With r²SCAN, we obtain for NiPt3Al (Cmcm, orthorhombic) a mean Bader basin volume (Ni) of 10.2 Å³, a mean Bader basin volume (Pt) of 18.3 Å³ and a mean Bader basin volume (Al) of 4.7 Å³. With r²SCAN+rVV10, we obtain for CsCd2Zn2As3 (P4mm, tetragonal) a mean Bader basin volume (Cs) of 36.9 Å³, a mean Bader basin volume (Cd) of 20.5 Å³, a mean Bader basin volume (Zn) of 15.6 Å³ and a mean Bader basin volume (As) of 30.3 Å³. With r²SCAN, we obtain for Pd3Cu2Au4 (C2/m, monoclinic) a mean Bader basin volume (Pd) of 15.3 Å³, a mean Bader basin volume (Cu) of 11.3 Å³ and a mean Bader basin volume (Au) of 17.5 Å³. With r²SCAN+rVV10, we obtain for C9H16DyNaO9 (P-1) a mean Bader basin volume (Na) of 8.1 Å³, a mean Bader basin volume (Dy) of 12.6 Å³, a mean Bader basin volume (H) of 6.1 Å³, a mean Bader basin volume (C) of 7.9 Å³ and a mean Bader basin volume (O) of 15.3 Å³. Calculations on Pr3Os (Pnma, orthorhombic) with r²SCAN yield a mean Bader basin volume (Pr) of 28.7 Å³ and a mean Bader basin volume (Os) of 35.8 Å³. With r²SCAN, we obtain for VAg2Au8 (P-1, triclinic) a mean Bader basin volume (V) of 11.0 Å³, a mean Bader basin volume (Ag) of 15.4 Å³ and a mean Bader basin volume (Au) of 18.6 Å³. With r²SCAN, we obtain for FrHg3F9 (P6/mmm) a mean Bader basin volume (Fr) of 45.1 Å³, a mean Bader basin volume (Hg) of 16.5 Å³ and a mean Bader basin volume (F) of 16.6 Å³. With r²SCAN+rVV10, we obtain for Tl2TeI6 (P21/c) a mean Bader basin volume (Tl) of 32.1 Å³, a mean Bader basin volume (Te) of 23.1 Å³ and a mean Bader basin volume (I) of 45.6 Å³.